Simulation summary

r²SCAN+rVV10 run on Bi2Ga2Ba in I4/mmm finished: states at the Fermi level = 0.30 per eV per atom
DFT (r2SCAN) run on In2RuMgBa in P4/mmm finished: states at the Fermi level = 0.41 per eV per atom
DFT (r2SCAN) run on Ba2PdScO6 in Fm-3m finished: states at the Fermi level = 0.52 per eV per atom
DFT (r2SCAN) run on Er2Zn17 in R-3m finished: states at the Fermi level = 0.21 per eV per atom
DFT (r2SCAN) run on Mg3Au4Al2 in C2/m finished: states at the Fermi level = 0.27 per eV per atom
DFT (r2SCAN) run on RhCo3 in P63/mmc finished: states at the Fermi level = 0.71 per eV per atom
r²SCAN+rVV10 run on Sr3BaAs3 in P213 finished: states at the Fermi level = 0.99 per eV per atom
r²SCAN+rVV10 run on La6GeAs2S3 in C2/m finished: states at the Fermi level = 0.32 per eV per atom
r²SCAN+rVV10 run on SrFeB in P4/nmm finished: states at the Fermi level = 0.49 per eV per atom
r²SCAN+U+rVV10 run on MoCs2I5Br in I4mm finished: states at the Fermi level = 0.37 per eV per atom
DFT (r2SCAN) run on Hf3GaN2 in P63/mmc finished: states at the Fermi level = 0.36 per eV per atom
DFT (r2SCAN) run on CoPd9Pt2 in P4/mmm finished: states at the Fermi level = 1.06 per eV per atom